DFT results

With r²SCAN+rVV10, calibrated, we obtain for Mg20Sb13 [R-3m] (element: Sb) a δIS(¹²¹Sb) of 1.09 mm/s.
With r²SCAN, calibrated, we obtain for Li3LaSb2 [P-3m1] (element: Sb) a δIS(¹²¹Sb) of 1.50 mm/s.